monoclinic La2SiO5: theory against experiment

Band gap. Calculations give 7.45 eV with DD-r2SCANH with spin-orbit coupling, 6.23 eV with HSE06, 7.28 eV with r2SCAN0, 6.95 eV with PBE0, 8.09 eV with QSGW, 7.05 eV with an optimally tuned hybrid with spin-orbit coupling, 7.70 eV with DD-RSH-CAM with spin-orbit coupling, 4.56 eV with PBEsol, 5.08 eV with r2SCAN+rVV10 and 5.10 eV with r2SCAN. In the lab it is 4.94 eV (optical gap, undoped, indirect Tauc plot, diffuse reflectance).